crystal & theory & result \\
\hline
SnMe2(OCH2CF3)2, 250 °C & B3LYP-D3(BJ) & reaction energy on oxide -0.21 eV \\
GeH3(NMe2), 100 °C & B3LYP-D3(BJ) & reaction energy on oxide -0.42 eV \\
B(CCC(F)(F)F)Cl2 molecule at a temperature of 150 °C & PBE-D3 & reaction energy on oxide -0.53 eV; log10 of the selectivity for oxide -3.69; log10 of the exposure that coats the hole, in Pa·s 1.45 \\
Me2BSMe at 450 °C & B3LYP-D3(BJ) & reaction energy on oxide -0.55 eV \\